Simulation summary

GeP2S6 [R3]
functional: r2SCAN+rVV10
energy barrier for interlayer sliding: 1.29 meV/Å²
sliding barrier ΔE_slide (larger value if there are two inequivalent gaps): 1.29 meV/Å²